crystal, system, theory, remark, result
F-43m BP with [Si_P] = 1.3×10²¹ cm⁻³ (3.12% of P sites), "periodic array of neutral dopants, at the undoped r2SCAN lattice, no spin-orbit coupling", r2SCAN meta-GGA, not checked against measurements, Fermi level below the valence band edge (undoped host with as many holes in rigid bands) 0.357 eV; density of states at the Fermi level (undoped host with as many holes in rigid bands) 5.9e+21 per eV per cm³
"Zn-substituted AlAs (F-43m, 3.12% Zn occupancy on the Al site, 6.8×10²⁰ cm⁻³)", "periodic array of neutral dopants, at the undoped r2SCAN lattice, no spin-orbit coupling", HSE06 on r2SCAN geometries, not checked against measurements, Fermi level below the valence band edge (undoped host with as many holes in jellium) 0.153 eV
crystalline InAlP₂ (P-4m2) with 3.4×10²⁰ cm⁻³ of Zn impurities at 3.12% Al-site occupancy, "ordered alloy, periodic array of neutral dopants, at the undoped r2SCAN lattice, no spin-orbit coupling", LAK on r2SCAN geometries, not checked against measurements, Fermi level below the valence band edge (undoped host with as many holes in jellium) 0.141 eV
GaAs (F-43m) with Sn on 6.25% of the As sites (1.4×10²¹ cm⁻³), "periodic array of neutral dopants, at the undoped r2SCAN lattice, no spin-orbit coupling", TASK on r2SCAN geometries, not checked against measurements, Fermi level below the valence band edge (undoped host with as many holes in rigid bands) 0.364 eV; density of states at the Fermi level (undoped host with as many holes in rigid bands) 6.1e+21 per eV per cm³
"N-substituted ZnTe (F-43m, 3.12% N occupancy on the Te site, 5.6×10²⁰ cm⁻³)", "periodic array of neutral dopants, at the undoped r2SCAN+rVV10 lattice, no spin-orbit coupling", TASK on r2SCAN geometries, not checked against measurements, Fermi level below the valence band edge 0.143 eV; Fermi level below the conduction band edge 2.234 eV
N-doped 2H-WS₂ (P63/mmc) with 1% of S sites substituted (3.7×10²⁰ cm⁻³), "bulk layered crystal, periodic array of neutral dopants, at the undoped r2SCAN+rVV10 lattice, no spin-orbit coupling", r2SCAN on r2SCAN+rVV10 geometries, not checked against measurements, Fermi level below the valence band edge (undoped host with as many holes in rigid bands) 0.268 eV; density of states at the Fermi level (undoped host with as many holes in rigid bands) 2.1e+21 per eV per cm³
F-43m GaSb with [Ge_Sb] = 1.1×10²¹ cm⁻³ (6.25% of Sb sites), "periodic array of neutral dopants, at the undoped r2SCAN+rVV10 lattice, no spin-orbit coupling", TASK on r2SCAN geometries, not checked against measurements, Fermi level below the valence band edge (undoped host with as many holes in jellium) 0.413 eV
"N-substituted CdTe (F-43m, 3.12% N occupancy on the Te site, 4.5×10²⁰ cm⁻³)", "periodic array of neutral dopants, at the undoped r2SCAN+rVV10 lattice, no spin-orbit coupling", LAK on r2SCAN geometries, not checked against measurements, Fermi level below the valence band edge (undoped host with as many holes in rigid bands) 0.126 eV; density of states at the Fermi level (undoped host with as many holes in rigid bands) 5.5e+21 per eV per cm³
c-Ge (Fd-3m) containing 1.4×10²¹ Zn atoms per cm³ on lattice sites (3.12 at.%), "periodic array of neutral dopants, at the undoped r2SCAN lattice, no spin-orbit coupling, conduction band edge taken at L", LAK on r2SCAN geometries, not checked against measurements, Fermi level below the valence band edge (undoped host with as many holes in jellium) 0.712 eV
"Li-substituted CdTe (F-43m, 6.25% Li occupancy on the Cd site, 9.0×10²⁰ cm⁻³)", "periodic array of neutral dopants, at the undoped r2SCAN+rVV10 lattice, no spin-orbit coupling", HSE06 on r2SCAN geometries, not checked against measurements, Fermi level below the valence band edge (undoped host with as many holes in rigid bands) 0.206 eV; density of states at the Fermi level (undoped host with as many holes in rigid bands) 6.9e+21 per eV per cm³
"Cd-substituted GaSb (F-43m, 1.56% Cd occupancy on the Ga site, 2.7×10²⁰ cm⁻³)", "periodic array of neutral dopants, at the undoped r2SCAN+rVV10 lattice, no spin-orbit coupling", TASK on r2SCAN geometries, not checked against measurements, Fermi level below the valence band edge 0.170 eV; Fermi level below the conduction band edge 1.037 eV
Ge (Fd-3m) with Cd on 1.56% of the Ge sites (6.8×10²⁰ cm⁻³), "periodic array of neutral dopants, at the undoped r2SCAN lattice, no spin-orbit coupling, conduction band edge taken at L", HSE06 on r2SCAN geometries, not checked against measurements, Fermi level below the valence band edge (undoped host with as many holes in rigid bands) 0.489 eV; density of states at the Fermi level (undoped host with as many holes in rigid bands) 4.7e+21 per eV per cm³